PBEsol ΔSCF on r²SCAN+rVV10 geometries gives a C atom (in C9H17N2O3Zr; bonded to 2 H, N and O) of the adsorbed product of the step O-Zr(C5H5)(NMe2)2* + O3 → O-Zr(C5H5)(NMe2)(NMeCH2-OOOH)* (earlier: ZrCp(NMe2)3 binds at O-H and loses NMe2 as HNMe2) on α-cristobalite SiO₂(101) slab with single (Q3) silanols at a coverage of 4.9 nm⁻² (surface concentration Γ = 0.61 nm⁻²) (remark: its lab check passed, but had no case like this; the product may have lower forms) a core-level C 1s binding energy (from the vacuum level of the adsorbate-free surface, calibrated to one measured line) of 292.53 eV.